Calculated properties

Crystal	System	Functional	Remark	Result
SiH3CH3* → CH3* + SiH3* on the (111) face of NiSi, Ni/Si-terminated, with 1.9 Cp nm⁻² preadsorbed	cell cross-section 1.54 nm^2	r²SCAN+rVV10//rev-vdW-DF2	the same calculation in rev-vdW-DF2 missed its lab check on clean surfaces' barriers; an adsorbed state may be short-lived; only an estimate, as no saddle converged	forward barrier Ea,fwd, referenced to the adsorbed reactant 0.80 eV
O transfer from adsorbed HCHO to the surface, leaving adsorbed CH2, on Ir(111) already bearing 1.9 MeCp ligands per square nanometer	cell cross-section 1.61 nm^2	r²SCAN+rVV10//rev-vdW-DF2	the same calculation in rev-vdW-DF2 missed its lab check on clean surfaces' barriers	forward barrier Ea,fwd, referenced to the adsorbed reactant 1.01 eV
reaction Al(acac)* → Al* + acac* on Al/Cu-terminated θ-CuAl2(101)	acac: acetylacetonate	rev-vdW-DF2	this method missed its lab check; DFT didn't follow the whole path	forward barrier Ea,fwd, referenced to the adsorbed reactant 0.75 eV
reaction Co(iPr-dad)2* → Co(iPr-dad)* + iPr-dad* on Co/Si-terminated CoSi(100) precovered with 5.1 Cl per nm²	1.56 nm² cell, iPr-dad: 1,4-diisopropyl-1,4-diazabutadiene	optB88-vdW//rev-vdW-DF2	the same calculation in rev-vdW-DF2 missed its lab check on clean surfaces' barriers; the barrier may be far too high, as the path may not begin at the reactant's lowest pose; the surface itself rearranges; the layer rearranges into a higher form than its reference, and a lower one may exist; a lower path may have been missed; DFT didn't follow the whole path	forward barrier Ea,fwd, referenced to the adsorbed reactant 2.31 eV; transition-state energy referenced to the vapor-phase reactant 0.04 eV
reaction Ru(Me-amd)2(CO)2* → Ru(Me-amd)2(CO)* + CO* on Ru(0001) precovered with 5.0 CH3 per nm²	1.59 nm² cell, Me-amd: N,N'-dimethylacetamidinate	optB88-vdW//rev-vdW-DF2	the same calculation in rev-vdW-DF2 missed its lab check on clean surfaces' barriers	forward barrier Ea,fwd, referenced to the adsorbed reactant 0.57 eV
cyclo[CH2CH2CH2CH2CH2CH2CH2CH]* + * → cyclo[CH2CH2CH2CH2CH2CH2CHCH]* + H* on Al/Cu-terminated CuAl(001) of the η2 phase, Miller indices referred to axes with b < c < a	-	RPBE//rev-vdW-DF2	-	forward barrier Ea,fwd, referenced to the adsorbed reactant 0.96 eV
the reaction Rh(EtCp)(cod)* → Rh(cod)* + (EtCp)* on Rh(100)	cod: 1,5-cyclooctadiene	RPBE//rev-vdW-DF2	an adsorbed state has a lower form, perhaps behind a barrier; only an estimate, as no saddle converged; the reactant is unbound in this method, so this means little	forward barrier Ea,fwd, referenced to the adsorbed reactant 0.70 eV
SiClCH2CHCH2(a) → CH2CHCH2(a) + SiCl(a), CoSi2(110), Co/Si termination	-	rev-vdW-DF2	this method missed its lab check; the surface itself rearranges	forward barrier Ea,fwd, referenced to the adsorbed reactant 1.10 eV
elementary step *Mo(N(CH3)2)3 → *Mo(N(CH3)2)2 + *N(CH3)2 over the Si-terminated Mo5Si3 (110) facet	-	RPBE//rev-vdW-DF2	the top lies below the separated reactants or products	forward barrier Ea,fwd, referenced to the adsorbed reactant -0.27 eV
Ti(CH3)Cl2(a) → TiCl2(a) + CH3(a), TiN(100), N/Ti termination	-	optB88-vdW//rev-vdW-DF2	the same calculation in rev-vdW-DF2 missed its lab check	forward barrier Ea,fwd, referenced to the adsorbed reactant 1.18 eV
the reaction MoCp2Cl2* → Mo(cyclo[CCHCHCHCH])CpCl2* + H* on Mo(110) precovered with 11.4 O per nm²	1.75 nm² cell	rev-vdW-DF2	this method missed its lab check on clean surfaces' barriers; the layer has a lower arrangement that the search missed; the layer rearranges into a higher form than its reference, and a lower one may exist	forward barrier Ea,fwd, referenced to the adsorbed reactant 1.45 eV
the reaction Hf(MeCp)(CH3)* → Hf(MeCp)* + CH3* on Si-terminated HfSi(210) (axes b < c < a)	-	optB88-vdW//rev-vdW-DF2	the same calculation in rev-vdW-DF2 missed its lab check	forward barrier Ea,fwd, referenced to the adsorbed reactant 1.39 eV
Si2Cl6* → SiCl2SiCl3* + Cl* step on Si-terminated NbSi2(10-12) at a N(CH3)2 precoverage of 3.3 nm⁻²	cell cross-section 1.53 nm^2	rev-vdW-DF2	this method missed its lab check on clean surfaces' barriers; an adsorbed state may be short-lived; the layer rearranges into a higher form than its reference, and a lower one may exist; the search may have missed a lower arrangement of the layer; getting through the layer probably has a higher barrier	forward barrier Ea,fwd, referenced to the adsorbed reactant 0.06 eV
Si(CH3)3(OC(CH3)(CHC(CH3)(O)))* → acac* + Si(CH3)3* on Co(0001)	acac: acetylacetonate	r²SCAN+rVV10//rev-vdW-DF2	the same calculation in rev-vdW-DF2 missed its lab check	forward barrier Ea,fwd, referenced to the adsorbed reactant 1.08 eV; transition-state energy referenced to the vapor-phase reactant -1.20 eV
the reaction ZrHCl3* → ZrCl3* + H* on Al-terminated D023-ZrAl3(110)	-	rev-vdW-DF2	this method missed its lab check	forward barrier Ea,fwd, referenced to the adsorbed reactant 0.72 eV
Al(CH3)2Cl* → Al(CH3)2* + Cl* step on Al-terminated Al3Ta(110) at a CH3O precoverage of 8.6 nm⁻²	cell cross-section 1.4 nm^2	rev-vdW-DF2	this method missed its lab check on clean surfaces' barriers; an adsorbed state may be short-lived; the layer has a lower arrangement that the search missed; the saddle has no imaginary mode on a rigid slab; the surface itself rearranges; the layer rearranges into a higher form than its reference, and a lower one may exist	forward barrier Ea,fwd, referenced to the adsorbed reactant 2.04 eV